Calculated properties

KHgS [C2/m]
functional: DFT (r2SCAN)
theoretical smallest direct gap: 1.371 eV